Compound; Space group; System; Theory; Remark; Result
Al(CH₃)₃ adsorbed on Rh(111) already carrying 7.0 CH₃ adsorbates per square nanometre; -; 1.01 nm² cell; rev-vdW-DF2; this method missed its lab check on clean surfaces; chemisorption or physisorption energy (negative if bound) -0.48 eV
gaseous SiMe2(NHMe); -; name: dimethyl(methylamido)silicon; ωB97M-V//ωB97X-D3(BJ); -; "Si-centred 3p character of the orbital holding the additional electron in the structurally relaxed anion 60 %; Si-centred 3s character of the orbital holding the additional electron in the structurally relaxed anion 20 %; C-centred 2p character of the orbital holding the additional electron in the structurally relaxed anion 7 %; H-centred 1s character of the orbital holding the additional electron in the structurally relaxed anion 6 %; root-mean-square orbital radius r_rms of the excess electron (relaxed anion) 1.9 Å"
R-type MoSe₂ homobilayer midway between the AbA BcB and AbA CaC registries; -; under a vertical pressure of 0.5 GPa, sites lettered from the bottom, anions in capitals; optB86b-vdW; "not checked against measurements; sensitive to the choice of valence shells"; "energy (enthalpy) difference with respect to the AbA BcB configuration 20.23 meV per unit cell; interlayer spacing d (between the facing atomic planes) 3.221 Å"
monolayer H-WTe2 on a polar monolayer of α-In2Se3; -; 2×2 on √3×√3 cells, rotated by 30°, the polar layer strained to fit, the polar layer's dipole away from H-WTe2, which lies on its sixfold side; r2SCAN+rVV10; "not checked against measurements; rough, as the gap is nearly or fully closed"; "valence band maximum relative to the vacuum above (at K in the supercell's folded zone) -4.885 eV; contribution of layer 1 from the bottom to the valence band maximum 1 %; contribution of layer 2 from the bottom to the valence band maximum 99 %; vacuum-aligned CBM (top-surface vacuum, supercell Γ) -5.036 eV; fraction of the CBM probability density in layer 1 from the bottom 76 %; fraction of the CBM probability density in layer 2 from the bottom 24 %"
wurtzite ZnO with Cd on 25% of the cation sites; -; stress-free, one quasi-random Zn36Cd12O48 cell; r2SCAN+rVV10; -; "cell volume divided by the number of cation sites 25.30 Å^3; c/a 1.597; mean u parameter 0.3824"
Co(CO)₃(NO) on the bare copper (111) surface; -; coverage 1.14 per nm², intact; rev-vdW-DF2; -; d_min(Co_ads-Cu_surf) 2.51 Å
one Cr atom on suspended single-layer 1H-WS₂ with one O substituting for S on the upper side; -; -; r2SCAN+rVV10; "this method missed its lab check; the path crosses beside the opening"; "energy of the transition state for crossing the sheet, with the free atom as zero 2.49 eV; energy of the penetration transition state referenced to bulk Cr 6.24 eV; saddle-point energy for permeation through the sheet, relative to an adatom on the pristine sheet 3.53 eV"
SiH₃(NiPr₂) over fluorinated β-Ga₂O₃(010) bearing F at 2.9 nm⁻² in terminal and 8.7 nm⁻² in bridging sites; -; coverage 0.73 per nm², reacted: split into SiC6H16N (on F) and H (on Ga), 1 Si-H bond opened; RPBE-D3//r2SCAN+rVV10; "not checked against measurements; the surface is metastable, as it has a lower form; other products may be lower"; reactive adsorption energy E_ads vs. gas-phase adsorbate (more negative = stronger binding) -1.71 eV
surface-hydroxylated m-HfO₂(-111) (2.3 OH_t and 2.3 OH_br per nm²); -; "surface O atom (bonded to Hf, and to Hf of the adsorbate; 0.3 Å above the adsorbate-free surface's top heavy atom; one of 2 alike) beside the adsorbed product of the step O-H* + (O)2Hf(NMe2)2* → (O)3Hf(NMe2)* + HNMe2 (earlier: Hf(NMe2)4 binds at O-H and loses NMe2 as HNMe2, then the grafted group loses NMe2 as HNMe2 to another O-H), coverage 0.76 per nm²"; PBEsol ΔSCF on r2SCAN+rVV10 geometries; "its lab check passed, but had no case like this; the product may have lower forms"; "O 1s BE (vs. E_vac of the adsorbate-free surface, one-point calibration to experiment) 534.50 eV; O 1s binding energy shift relative to the substrate peak -0.85 eV"
gaseous InMe3(SMe2); -; name: (dimethyl sulfide)trimethylindium; ωB97X-D3(BJ); -; zero-point energy E_ZP 5.015 eV
amorphous HfO₂/amorphous SiO₂ heterostructure; -; "Si atom (bonded to 4 O at 1.58 to 1.71 Å; 2.3 Å from the defect's centre; 0.9 Å into the amorphous SiO2 from the interface) at interstitial H (charge +1; 1.7 Å into the amorphous SiO2 from the interface) in a stack"; PBEsol ΔSCF on HSE06 geometries; "atoms' shifts narrowly missed their lab check; one small model of the interface; the frozen core made Si's shifts 12% too large in test molecules"; "Si 2p CLS vs. mean BE inside defect-free a-SiO₂ -0.06 eV; initial-state component of the Si 2p binding-energy shift, referenced to the average peak position inside the pristine a-SiO₂ 0.30 eV; Si 2p binding energy shift arising from final-state effects, relative to the average line inside the amorphous SiO₂ in the absence of the defect -0.36 eV"
CaF2; Fm-3m; interstitial Mg; DD-RSH-CAM; "a lower state may be missing; the carriers may be the host's own; a further charge may be stable; this method missed its lab check"; highest stable charge q 2 e